## K3InBr4 in I4/mmm
DFT (PBEsol) results
calculated smallest direct gap: 2.244 eV